We ran r2SCAN+rVV10 on one Sr atom on free-standing monolayer 1H-MoSe2 with one Se vacancy in the upper face (where it lands from above) and found that its q_Bader(Sr) is 1.47 e, its Hirshfeld moment on Sr is 0.13 μ_B, its total spin magnetic moment is 2 μ_B, its minimum Sr–Mo separation is 3.31 angstrom and its minimum Sr–Se separation is 3.33 angstrom. We ran r²SCAN on strontium interstitial in amorphous HfO2 (charge +2, mean over cells) (remark: a learned potential made the glass; a saddle is unconfirmed) and found that its QTAIM charge of Sr at the transition state of migration is 1.54 e, its M_tot (migration transition state) is 0.0 μ_B, its nearest-neighbour distance of Sr at the migration saddle point is 2.20 angstrom and its E_strain(TS) of the amorphous host, migration is 6.46 eV.